We ran optB88-vdW//r2SCAN+rVV10 on the reaction O-H* + WCl5 → O-WCl4* + HCl at a full inhibitor layer of aniline (bound by aniline + OH* → C6H6N* + H2O; 4.5 per nm²) on amorphous Al2O3 with 7.2 OH per nm² (1.11 nm² cell) (remark: not checked against measurements; from a constrained structure, not a true saddle; one patch of a glass that a learned potential made; the slab has a lower form) and found that its transition-state energy relative to the separated reactants is 2.50 eV, its surface reaction barrier starting from the adsorbed state is 3.09 eV and its transition-state energy difference between the inhibited and uninhibited surfaces (inhibited − uninhibited, each at its best site) is 3.90 eV.
We ran transition-state theory on rev-vdW-DF2//r2SCAN+rVV10 on (2,4-dimethylpentadienyl)(ethylcyclopentadienyl)ruthenium adsorbed on a full inhibitor layer of acetic acid (bound by AcOH → C2H3O2* + ½ H2; 5.6 per nm²), less one molecule per cell, on bare TiN(100) surface (A = 1.78 nm², P = 10 Pa) (remark: not checked against measurements; with estimated vibrations) and found that its log10 of the equilibrium fractional coverage by the intact molecule at 250 °C, ignoring reactions is -6.1.
When ZrO2 in the antipolar Pbca phase with Al substituting on 6.25% of cation sites and O-site vacancies on 1.56% (compensating) plus 1.56% (uncompensated) of O sites (stress-free, Zr30Al2O62 SQS supercell, one configuration) is calculated with HSE06 on r2SCAN+rVV10 geometries (remark: not checked against measurements), the energy difference from the polar Pca2_1 phase, E − E(Pca2_1) is 23.2 meV per formula unit.
We ran r2SCAN+rVV10 on Sb ad-cluster of 5 atoms on Mo(110) (lowest-energy 3D or upright configuration) and found that its shortest Sb-Sb distance in the cluster is 2.68 angstrom, its shortest distance to a surface Mo atom is 2.60 angstrom, its qB(cluster) is -0.92 e, its Σm_Hirshfeld over the cluster atoms (spin only) is 0.0 μB and its cluster adhesion energy referenced to the unrelaxed gas-phase cluster in its supported shape (positive means bound) is 9.56 eV.
We ran RPBE on rescaled rev-vdW-DF2 geometries on one Zr-for-Al substitution 4.7 Å deep in θ-CuAl2(001) with Al termination (remark: the same calculation in rev-vdW-DF2 missed its lab check on pure metals) and found that its E_f(Zr_Al) with respect to solid Zr and Al is -0.52 eV.
We ran rev-vdW-DF2 on r2SCAN+rVV10 geometries on a single H atom on free-standing nanoporous graphene (one hexagon of six C atoms removed, 6 pore-edge atoms substituted by N) (remark: barely checked against measurements) and found that its atomic binding energy at the strongest binding site (free-atom reference, exothermic positive) is 3.50 eV, its energy relative to ½ H2 (at its deepest site) is -1.08 eV and its energy relative to an adatom on the pristine sheet (at its deepest site) is -2.55 eV.
We ran HSE06 on r2SCAN geometries on a hydroxyl's O at interstitial H (charge -1; with two electrons trapped on metals) in amorphous indium gallium zinc oxide with an atomic ratio of In:Ga:Zn = 1:1:2 (remark: such values missed their lab check; a learned potential made the glass; some sites may ionize in a larger cell; some sites aren't minima in HSE06; most sites include a lasting rearrangement of the glass; most sites are probably less stable than at charge +1) and found that its site-averaged magnitude of C_Q for ¹⁷O (21 sites) is 5.57 MHz, its ¹⁷O C_Q magnitude (min of 21 sites) is 2.81 MHz, its unsigned ¹⁷O QCC (C_Q), max. over 21 sites is 7.26 MHz, its 1σ scatter of absolute ¹⁷O C_Q values over 21 sites is 1.08 MHz, its size of the quadrupole coupling C_Q of ¹⁷O (mean over the 4 sites where it's bonded to 1 In, 1 Ga and 1 Zn) is 5.02 MHz and its unsigned ¹⁷O QCC (C_Q), avg. of the 9 O(1 In, 2 Zn) sites is 5.57 MHz.
We ran r2SCAN + a Boltzmann size-effect model on Ca2MgPt2 in Immm ((110) top surface, current along [1-11], single crystal with fully diffuse surfaces) (remark: not checked against measurements; its bulk resistivity comes from a calculation that missed its lab check) and found that its resistivity of a 5 nm wide square wire at 295 K is 49.0 micro-ohm cm, its resistivity of a 10 nm wide square wire at 295 K is 30.0 micro-ohm cm and its resistivity of a 20 nm wide square wire at 295 K is 20.2 micro-ohm cm.
When the gas-phase electron-impact dissociative ionization CrOCl2 + e⁻ → Cl⁺ + CrOCl + 2e⁻ is calculated with CCSD(T)//ωB97X-D3(BJ) (remark: not checked against measurements; some of this molecule's thresholds have a large triples correction), the thermodynamic threshold energy at 0 K is 16.64 eV.
When O vacancy in amorphous Ga–Zn–O with a cation ratio Ga:Zn of 1:1 (162-atom supercell, sample 8) is calculated with DD-PBE0 (remark: a learned potential made the glass; not checked against measurements), the long-range migration barrier from the lowest-energy site, charge state +2 is 2.38 eV.
We ran harmonic transition-state theory on RPBE//rev-vdW-DF2 on the reaction Al(iPr-amd)(C2H5)* → Al(iPr-amd)* + C2H5* on Al/Co-terminated CoAl(110) (iPr-amd: N,N'-diisopropylacetamidinate) and found that its log10(k1/s⁻¹), forward step, T = 200 °C is 13.0, its log10(k1/s⁻¹), forward step, T = 300 °C is 13.1, its log10(k1/s⁻¹), forward step, T = 400 °C is 13.1 and its log10 of the reverse rate constant in s⁻¹ at 300 °C, per site at unit coverages is 5.6.
When a single Cu adatom on Cu(111) with Mn in a quarter of its top layer is calculated with r2SCAN+rVV10 (remark: this method missed its lab check on metal adatoms; the added element's arrangement is assumed), the atomic adsorption energy with respect to the isolated atom (negative means binding) is -3.342 eV.
We ran scalar-relativistic MP2 on an isolated K⁰–Mn⁰ atom pair (lowest-energy state found, zero impact parameter, as a function of c.m. collision energy) (remark: not checked against measurements) and found that its r_min at 1 eV is 2.603 angstrom, its r_min at 10 eV is 1.515 angstrom, its r_min at 30 eV is 1.207 angstrom, its r_min at 100 eV is 0.915 angstrom, its r_min at 300 eV is 0.696 angstrom and its r_min at 1000 eV is 0.4871 angstrom.
When the reaction CH3C(CH3)NH* → CH3C(CH3)N* + H* on Si-terminated Mo3Si(110) is calculated with rev-vdW-DF2 (remark: this method missed its lab check), the Ea from the adsorbed reactant is 1.15 eV and the ETS relative to the gas-phase reactant is -0.24 eV.
We ran r2SCAN+rVV10 on the reaction Si-O + NH3 → Si-NH2 + H-O of one molecule with one Si-O bond in hybrid organosilica glass (SiCOH) with CH2 substituted for one in four bridging oxygens (simulation cell Si32C16O48H32) (for cleavage of one 1.62 Å bond selected for a low transition-state energy, where the attacked Si has 4 O neighbors and the departing O has 2 Si neighbors, with an Si–O–Si angle of 135°) (remark: not checked against measurements; the glass is a bond-switching model) and found that its energy of the molecular precursor state relative to the gas-phase molecule plus the empty glass is -0.21 eV.
When carbon-doped ZrO2 in the polar Pca2_1 phase, C on 3.12% of cation sites (cell and ions relaxed to zero stress, single Zr31CO64 SQS cell, single-domain state, 1 along the long axis, 3 along P measured from the fluorite phase) is calculated with r²SCAN (remark: not checked against measurements), the piezoelectric charge coefficient (d33) is -1.0 pm/V, the piezoelectric charge coefficient (d31) is -3.8 pm/V, the piezoelectric charge coefficient (d32) is -2.9 pm/V, the piezoelectric charge coefficient (d15) is -3.7 pm/V, the piezoelectric charge coefficient (d24) is 7.7 pm/V and the thin-film piezoelectric coefficient d33,f along c, substrate-clamped is -3.01 pm/V.
When the reaction C (adatom) + Si (top layer) → C (top layer) + Si (adatom) (an adatom's exchange into the top layer) on clean Si(001)-2×1 (2.36 nm² cell) is calculated with HSE06-D3(BJ)//r2SCAN+rVV10 (remark: not checked against measurements), the ΔrE is -0.58 eV.
We ran transition-state theory on r2SCAN+rVV10 on one H2O molecule in organosilicate glass (SiCOH) with one methyl group to three Si (modelled as Si30C10O55H30) (at one cell's bottleneck, in a ring of 10 Si and 10 O atoms, centred 2.58 Å from the nearest atom of the undisturbed glass, closest contact H to O 1.86 Å) (remark: not checked against measurements; the glass is a bond-switching model; uncertain by an order of magnitude or more; a real film may be far more permeable) and found that its log10 of that cell's dilute-gas permeability in mol/(m s Pa) at 200 °C is -15.5 and its log10 of that cell's dilute-gas permeability in mol/(m s Pa) at 400 °C is -15.4.
We ran r²SCAN on Ge on Mg's site in rutile MgF2 in P42/mnm and found that its Bader charge on Ge for defect charge state q = +2 is 2.84 e, its Bader charge on Ge for defect charge state q = 0 is 1.59 e and its Bader charge on Ge for defect charge state q = -1 is 0.90 e.
We ran r2SCAN+rVV10 on a SrVO3/t-BaTiO3 (P4mm)/SrVO3 (001) junction with VO2-terminated electrodes at zero bias (short circuit) (17 cation layers, BaO-terminated, cubic perovskite SrVO3 strained to match the film, abrupt interfaces, single domain) (remark: not checked against measurements; carriers spilled into the film in r2SCAN+rVV10, so barriers and fields reflect a pinned band edge, not the interface) and found that its zero-field polarization Pz of the local structure in the middle of the film is 27.1 μC cm⁻² and its electric displacement field (D) at the film midplane is 26.1 μC cm⁻².
We ran transition-state theory on r2SCAN+rVV10 with PBEsol's prefactor on a single Rh adatom at a B-type step on Rh(111) with Ti in every other edge site (remark: this method missed its lab check on barriers; the adatom is metastable, as it's lower once it enters or rearranges the surface; the slab's magnetism may be an artefact; the added element's arrangement is assumed) and found that its k_edge per path for hopping along the step foot (T = 25 °C) is 250 s⁻¹, its k_edge per path for hopping along the step foot (T = 100 °C) is 23000 s⁻¹, its k_edge per path for hopping along the step foot (T = 250 °C) is 4e+06 s⁻¹ and its k_edge per path for hopping along the step foot (T = 400 °C) is 6.9e+07 s⁻¹.
When a single O atom inserted into amorphous Ta50N32O18 (mean of the model structures) is calculated with r²SCAN (remark: not checked against measurements; a learned potential made the glass), the zero-point correction to the solution energy at the most stable site (from triplet O2 gas) is 0.04 eV.
We ran B2GP-PLYP-D3(BJ)//ωB97X-D3(BJ) on the gas-phase dissociative ionization e⁻ + TiF3(NH3) → TiF2(NH3)⁺ + F + 2 e⁻ (remark: not checked against measurements) and found that its thermodynamic threshold energy at 0 K is 12.57 eV.
When the gas-phase reaction Pb(OH) → Pb + OH is calculated with ωB97M(2)//PBE0-D3(BJ) (remark: not checked against measurements; spin-orbit coupling is treated only roughly), the bond strength as the dissociation enthalpy at T = 298 K is 273.0 kJ/mol.